Calculated properties

NbMo2O6 in P42/mnm was studied in DFT-PBEsol, where its formation energy equals -2.17 eV/atom. Within r2SCAN+D4, H2SiO in I41 is found to have a formation energy of -1.08 eV/atom. Gd2ZnMnO6 in P21/c was studied in DFT-PBE, where its formation energy equals -2.55 eV/atom. Within r2SCAN+rVV10, triclinic Fe2B2O5 in P-1 is found to have a formation energy of -2.02 eV/atom. Within r2SCAN+rVV10, rhombohedral nickel beryllium antimonide (Ni3Be2Sb2) in R-3m is found to have a formation energy of -0.28 eV/atom. Within rev-vdW-DF2, trigonal CdInO2Cl in P-3m1 is found to have a formation energy of -1.35 eV/atom. trigonal intermetallic Mg2Rh2IrBi in P-3m1 was studied in DFT-r2SCAN, where its formation energy equals -0.33 eV/atom. tetragonal intermetallic FeNi6Ga in P4/mmm was studied in DFT-r2SCAN, where its formation energy equals -0.20 eV/atom. Within r2SCAN+rVV10, triclinic Ca6TeI10 in P-1 is found to have a formation energy of -1.81 eV/atom. Within DFT-r2SCAN, rhombohedral sodium platinum rhodium oxide (NaPt2RhO6) in R3 is found to have a formation energy of -0.92 eV/atom. Within DFT-PBE, marcasite-type FeP2 in Pnnm is found to have a formation energy of -0.57 eV/atom. Experiment gives it a formation enthalpy of -42 kcal/mol (298 K). cubic beryllium fluoride (BeF2) in I4132 was studied in DFT-PBE, where its formation energy equals -3.17 eV/atom. In experiments on BeF2 (quartz type, P3121), the formation enthalpy is -1026.8 kJ/mol (298 K). Within r2SCAN+rVV10, rhombohedral potassium terbium sulfide (KTbS2) in R-3m is found to have a formation energy of -2.21 eV/atom. Within r2SCAN+rVV10, orthorhombic lithium beryllium nitride (LiBeN) in Pnma is found to have a formation energy of -0.95 eV/atom. cubic barium zirconium titanium oxide (Ba2ZrTiO6) in Fm-3m was studied in r2SCANh, where its formation energy equals -3.53 eV/atom. monoclinic thallium chromium vanadium sulfide (TlCr4VS8) in Cm was studied in DFT-r2SCAN, where its formation energy equals -1.04 eV/atom.